Sc4AsSe3 (space group I4/mmm)
functional: r²SCAN
London magnetic penetration depth of the defect-free crystal (r2SCAN plus any SOC correction): 50 nm
ξ<sub>0</sub> (clean limit): 2865 nm
λ<sub>ep</sub>⟨(ħω)²⟩ in r²SCAN, including any correction for spin–orbit coupling: 149 meV²
logarithmic average phonon frequency ω<sub>log</sub> in r2SCAN, including any spin-orbit correction: 18.0 meV